Calculations on C substituting for P in Rb2Mg3GeP4 (space group C222) (1 out of 16) with hybrid DFT (HSE06) yield a substitutional energy of 3.69 eV.